Computed values

[HSE06] Ga₄B₂N₄AsP (Cm, no. 8): electron effective mass = 0.33 m_e
[rVV10] C₂H₈ClNOPb (P1̄, no. 2): lowest optical phonon at the zone centre (negative if imaginary) = 26.07 cm⁻¹
[PBEsol] SrAlBi2 (P4/mmm): bulk modulus = 45 GPa
[BEEF-vdW] LaOsAl₄ (Pmma, no. 51), (010)-plane biaxial strain: +1.2%: density of states within about 0.4 eV of the Fermi level = 0.427 states/eV per atom, mean in-plane stress, positive in tension = 1.691 GPa
[BEEF-vdW] cotunnite-type cadmium fluoride (remark: doubtful): hole mass (harmonic mean over directions) = 5.700 m_e
[r2SCAN] Cd₃Zn₅S₆Te₂ (P3m1, no. 156): lattice constant a = 4.069 Å, lattice constant c = 26.68 Å, density = 4.827 g/cm³, mean distance to the nearest neighbour = 2.420 Å
[PBEsol] WTa₅Ag₂ (P4̄m2, no. 115): elastic constant C33 = 405.1 GPa, elastic constant C44 = 29.08 GPa, Poisson's ratio (Hill average) = 0.375, longitudinal speed of sound in a polycrystal = 4.246 km/s, transverse speed of sound in a polycrystal = 1.897 km/s, elastic Debye temperature = 247.4 K
[PBEsol] Cr₂TaMoC₄ (P2/m, no. 10): magnetic moment = 0.37 μB/atom
[PET-OMAD-S (machine-learned potential)] CdAl2Te4 (P-42m): elastic constant C44 = 17.98 GPa, Poisson's ratio (Hill average) = 0.290, longitudinal speed of sound in a polycrystal = 3.205 km/s, transverse speed of sound in a polycrystal = 1.742 km/s, elastic Debye temperature = 182.9 K
[HSE06] SrSc₂S₃O (Cmc2₁, no. 36): lattice constant a = 3.632 Å, lattice constant b = 11.75 Å, lattice constant c = 12.84 Å, density = 3.511 g/cm³, mean distance to the nearest neighbour = 2.405 Å, shortest distance from Sr to its first shell of neighbours = 2.887 Å
[r2SCAN] vanadium dioxide (VO₂) (I4₁/amd, no. 141): formation energy = -2.62 eV/atom [observed: V2O4 (monoclinic distorted rutile, P21/c): formation enthalpy = -341.2 kcal/mol, or -2.466 eV/atom (298.15 K)]
[SevenNet-0 (machine-learned potential)] PbGe₁₁ (C222, no. 21): lowest optical phonon at the zone centre (negative if imaginary) = 36.67 cm⁻¹
[HSE06] Zr4N2O5 (I4cm): theoretical smallest direct gap = 3.768 eV
[WC] MgTi₂C (R3m, no. 160): density of states within about 0.2 eV of the Fermi level = 0.714 states/eV per atom, mean Fermi velocity = 2.618 10⁵ m/s
[PET-OMat-S (machine-learned potential)] Pd₃Au₂In₂ (C2/m, no. 12): lowest optical phonon at the zone centre (negative if imaginary) = 56.59 cm⁻¹
[RPA@r²SCAN] Ag₇Cu (I4/mmm, no. 139) (remark: doubtful: it includes the strain energy of another functional's geometry): formation energy = 0.04 eV/atom
[r²SCAN+D3(BJ)] C20H20F6O4PS12 (P-1), at 1 GPa: lowest optical phonon at the zone centre (negative if imaginary) = 38.81 cm⁻¹
[r²SCAN+rVV10] In4As3Sb (R3m) (remark: doubtful: it includes the strain energy of another functional's geometry): formation energy = -0.30 eV/atom
[vdW-DF-cx] GeSi₂C₂Sn (I4̄m2, no. 119) (remark: doubtful: it includes the strain energy of another functional's geometry): formation energy = 0.48 eV/atom
[PBEsol] Hf₂Pd₃Au₄ (C2/m, no. 12), +1.6% strain applied along the [010] axis: density of states within about 0.2 eV of the Fermi level = 0.326 states/eV per atom, energy relative to the unstrained cell = 1.541 meV/atom, uniaxial stress, positive in tension = 1.809 GPa
[MACE-MPA-0 (machine-learned potential)] CaScAu₂Ge₂ (P3̄m1, no. 164): formation energy = -0.69 eV/atom
[r2SCAN] Nb₅Ir₇ (Pmm2, no. 25), P = 8 GPa: lattice constant a = 2.800 Å, lattice constant b = 13.59 Å, lattice constant c = 4.790 Å, density = 16.48 g/cm³, mean distance to the nearest neighbour = 2.729 Å, shortest distance from Ir to its first shell of neighbours = 2.703 Å
[PBEsol] Ca₅In (C2/m, no. 12): bulk modulus = 21 GPa
[MACE-MPA-0 (machine-learned potential)] MnNi2Zn (R-3m) (remark: not the ground state): formation energy = -0.19 eV/atom